{"compound": "CoCaF5", "space_group": "C2/c, monoclinic", "method": "HSE06", "remark": "not the ground state", "theoretical widest band gap in the vicinity of the Fermi level [eV]": 4.099, "theoretical HOMO-LUMO energy gap ΔE_HL [eV]": 4.099, "maximum spin magnetic moment on a single atom [μB]": 3.288}
{"compound": "Pd2Au5Zn", "space_group": "Pbam", "system": "neutral Au-on-Pd antisite, 32-atom cell, from the pure elements", "method": "HSE06", "remark": "doubtful: it includes the strain energy of another functional's geometry", "formation energy E_f [eV]": 0.62}
{"compound": "Pt2Pd4In", "space_group": "C2/m", "method": "r2SCAN", "lattice parameter a [Å]": 8.720, "unit cell dimension b [Å]": 3.964, "unit-cell parameter c [Å]": 6.381, "ρ_calc [g/cm^3]": 14.19, "⟨d_NN⟩ [Å]": 2.768, "angle β between the conventional lattice vectors a and c [°]": 99.16}
{"compound": "FeTlBr3(001) surface", "space_group": "Pnma, orthorhombic", "system": "22.6 Å film", "method": "optPBE-vdW", "ionisation energy [eV]": 4.82}
{"compound": "PtSn2", "space_group": "P21/c", "system": "(010) surface, 6.6 Å film", "method": "r2SCAN+SOC", "electronic density of states near the Fermi level (within about 0.2 eV) [states/eV per atom]": 0.488}
{"compound": "CuLaO3", "space_group": "Imma, orthorhombic", "method": "MS-PBEl", "electronic density of states near the Fermi level (within about 0.4 eV) [states/eV per atom]": 0.243}
{"compound": "TlRbS5", "space_group": "Cm, monoclinic", "system": "neutral S-site vacancy (site 1 of 3), 28-atom cell, from the pure elements", "method": "mBEEF", "remark": "doubtful: it includes the strain energy of another functional's geometry", "formation energy E_f [eV]": 0.23}
{"compound": "Pb3SrTe4", "space_group": "Cmmm, orthorhombic", "system": "neutral Sr-site vacancy, 32-atom cell", "method": "r2SCAN", "remark": "doubtful: the moment doesn't fit the electron count, so bands are partly filled on this k-mesh", "total spin moment per cell [μB]": 0.692, "maximum spin magnetic moment on a single atom [μB]": 0.124}